Calculations on double perovskite La2FeCoO6 in R-3 with r2SCAN+rVV10 yield a largest spin moment on one atom of 3.871 μB.